Simulation summary

At the G0W0@r2SCAN level, CsSbCl3 [Pm-3m, #221] shows a G0W0 band narrowing at the Fermi level (r2SCAN starting point) of 4 %, a r2SCAN+G0W0 occupied QP bandwidth of 0.84 eV and a G_0W_0(r²SCAN) QP spectral weight Z at the Fermi energy of 0.66.
According to r2SCAN, Ta3Zr3HfCuO16 [P1, #1] has a bulk modulus B of 195 GPa.
At the r2SCAN level, ZnNiErSi2 [I-4m2, #119] shows a ρph(300 K) along the best-conducting direction (r2SCAN) of 10.83 μΩ cm, a resistivity anisotropy ρ_max/ρ_min (r2SCAN) of 1.24, a phonon-limited resistivity at 77 K from the Ziman formula (r2SCAN) of 1.65 μΩ cm, a r2SCAN phonon-limited TCR at 300 K of 0.381 % per K, a τ_Drude (300 K, r2SCAN) of 22.3 fs and an unscreened plasma frequency ωp from the r²SCAN functional of 4.35 eV.
According to r2SCAN, the CoFeSi2(010) surface [P21/m, #11] has a workfunction of 4.5 eV.